Simulation summary

1T-niobium diselenide (P-3m1, No. 164)
functional: rev-vdW-DF2
formation energy: -0.85 eV per atom

Cs2La2NbO14Ta3 (Cm, No. 8)
functional: r²SCAN
formation energy: -3.19 eV per atom

Co2WZn (Fm-3m, No. 225)
functional: r²SCAN
formation energy: 0.04 eV per atom

C14O3Sr3 (P21, No. 4)
functional: r2SCAN+rVV10
formation energy: -0.82 eV per atom

GeNi4Si7 (P-43m, No. 215)
functional: GGA-PBEsol
formation energy: -0.41 eV per atom

In2RuSn (P42/mnm, No. 136)
functional: r²SCAN
formation energy: -0.12 eV per atom

CsGe5Y4 (Cmcm, No. 63)
functional: r²SCAN
formation energy: -0.80 eV per atom

Be31InPTe31 (P1, No. 1)
functional: HSE06
formation energy: -0.48 eV per atom

GaLaTe2 (P21/m, No. 11)
functional: r2SCAN+rVV10
formation energy: -1.26 eV per atom

LiO4Rh2 (P2/m, No. 10)
functional: r²SCAN
formation energy: -1.16 eV per atom

Cs6NbSb3 (P21/m)
functional: r2SCAN+rVV10
formation energy: -0.46 eV per atom

BaCa2O12Te2Zn3 (I41/acd, No. 142)
functional: r²SCAN
formation energy: -2.04 eV per atom

Ir3Si (P4/mbm, No. 127)
functional: r²SCAN
formation energy: -0.39 eV per atom
measured: Ir3Si (I4/mcm): formation enthalpy = -36.7 kcal/mol (298 K)

S2Zr9 (I41/amd, No. 141)
functional: r²SCAN
formation energy: -0.69 eV per atom

MgNSbTh (P4/nmm, No. 129)
functional: r²SCAN
formation energy: -1.32 eV per atom

AlAs7Be8GdNa7O32 (C2, No. 5)
functional: r²SCAN
formation energy: -2.21 eV per atom

InMg2NaTe4 (I-42m, No. 121)
functional: r2SCAN+rVV10
formation energy: -0.86 eV per atom

AcBrS (R-3m, No. 166)
functional: r2SCAN+rVV10
formation energy: -2.47 eV per atom

Ge2Sn (Pmma, No. 51)
functional: r²SCAN
formation energy: 0.07 eV per atom

silicon carbide (SiC) (Pnnm, No. 58)
functional: r²SCAN
formation energy: -0.26 eV per atom
measured: SiC (phase not stated): formation enthalpy = -65.3 kJ/mol (298 K, marked uncertain)

AsInSe4Zn4 (R3m, No. 160)
functional: r2SCAN+rVV10
formation energy: -0.70 eV per atom

C3Ga2Ta4 (P63/mmc, No. 194)
functional: r²SCAN
formation energy: -0.59 eV per atom

S15Zn16 (I-43m, No. 217)
functional: r²SCAN
formation energy: -0.89 eV per atom

AlAs2BaLi (Fddd, No. 70)
functional: r²SCAN
formation energy: -1.08 eV per atom